the reaction SiClF2* → SiClF* + F* on Si-terminated C54-TiSi2(111); rev-vdW-DF2; length of the breaking F-Si bond in the transition state 2.22 angstrom; magnitude of the imaginary frequency at the transition state in the rigid-slab approximation 118 cm^-1; net adsorbate charge at the transition state from Bader analysis -0.90 e; ZPE correction to E_a,fwd -0.03 eV
elementary step SiClF* → SiCl* + F* on the Si-terminated (011) surface of MnP-type RhSi (axes b < a < c); rev-vdW-DF2; length of the breaking F-Si bond in the transition state 2.20 angstrom; magnitude of the imaginary frequency at the transition state in the rigid-slab approximation 112 cm^-1; net adsorbate charge at the transition state from Bader analysis -0.11 e; ZPE correction to E_a,fwd -0.03 eV
decomposition SiHF* → SiH* + F* over Ni-terminated δ-Ni₂Si(100), indexed with b < a < c; rev-vdW-DF2; length of the breaking F-Si bond in the transition state 2.17 angstrom; magnitude of the imaginary frequency at the transition state in the rigid-slab approximation 165 cm^-1; net adsorbate charge at the transition state from Bader analysis -0.25 e; ZPE correction to E_a,fwd -0.02 eV
elementary step *SiClF → *SiCl + *F on the Ni/Si-terminated (010) facet of NiSi in the cell setting with b < a < c; rev-vdW-DF2; length of the breaking F-Si bond in the transition state 1.72 angstrom; magnitude of the imaginary frequency at the transition state in the rigid-slab approximation 57 cm^-1; net adsorbate charge at the transition state from Bader analysis -0.16 e; ZPE correction to E_a,fwd -0.02 eV